Computed values

With DFT (PBEsol), we obtain for the (010) surface of Ga3Al2N2P3 [Cm] (5.3 Å film) a specific surface energy of 1.1 J m⁻².
With DFT (r2SCAN), we obtain for a (100)-oriented tetragonal ZrInAl2 surface [I-4m2] (6.0 Å thick layer) a specific surface energy of 1.6 J m⁻².
With r2SCAN+D3(BJ)-ATM+SOC, we obtain for a (11-20)-oriented hexagonal CaHg2 surface [P6/mmm] (12.2 Å thick layer) a specific surface energy of 1.0 J m⁻².
With optB88-vdW, we obtain for a (111)-oriented cubic IrRh3 surface [Pm-3m] (4.4 Å thick layer) (remark: doubtful: it includes the strain energy of another functional's geometry) a specific surface energy of 2.3 J m⁻².
Calculations on a (100)-oriented tetragonal AgIn5Sb surface [I4mm] (8.2 Å thick layer) with HSE12s (remark: doubtful: it includes the strain energy of another functional's geometry) yield a specific surface energy of 0.4 J m⁻².
With hybrid DFT (HSE06), we obtain for the (110) surface of MoP [I41md] (5.6 Å film) (remark: doubtful: it includes the strain energy of another functional's geometry) a specific surface energy of 2.3 J m⁻².
With DFT (r2SCAN), we obtain for a (010)-oriented orthorhombic Tl2PdClBr3 surface [Amm2] (15.2 Å thick layer) a specific surface energy of 0.2 J m⁻².
Calculations on the (100) surface of BaVN3 [Cmcm] (6.4 Å film) with DFT (PBEsol) (remark: doubtful: the cells may differ in a second way, such as a distortion that only some of them made, so their differences needn't come from the stated change) yield a specific surface energy of 1.4 J m⁻².
With HISS, we obtain for the (100) surface of Sc3Se [I-4] (11.0 Å film) (remark: doubtful: it includes the strain energy of another functional's geometry) a specific surface energy of 1.1 J m⁻².
With HISS, we obtain for a (001)-oriented orthorhombic ScPdP surface [Pnma] (3.7 Å thick layer) (remark: doubtful: it includes the strain energy of another functional's geometry) a specific surface energy of 1.7 J m⁻².
With PET-OMAD-S (machine-learned potential), we obtain for the (10-10) surface of Nb3CN2 [P-62m] (13.3 Å film) a specific surface energy of 2.7 J m⁻².
With DFT (PBEsol), we obtain for the (110) surface of ScZr5Zn4 [P4/mmm] (9.2 Å film) a specific surface energy of 1.7 J m⁻².
With PBEsol+U, we obtain for the (100) surface of AgZnPO4 [I-4] (5.1 Å film) (remark: doubtful: it includes the strain energy of another functional's geometry) a specific surface energy of 0.6 J m⁻².
Calculations on a (001)-oriented wolframite-type GaTaO4 surface (7.4 Å thick layer) with SCAN+rVV10 (remark: doubtful: it includes the strain energy of another functional's geometry) yield a specific surface energy of 1.8 J m⁻².
Calculations on the (11-20) surface of KCdSbCl6 [P312] (10.3 Å film) with N12 (remark: doubtful: it includes the strain energy of another functional's geometry) yield a specific surface energy of 0.1 J m⁻².
Calculations on a (100)-oriented orthorhombic ZrTi2GeO8 surface [Cmm2] (9.7 Å thick layer) with hybrid DFT (HSE06) yield a specific surface energy of 0.9 J m⁻².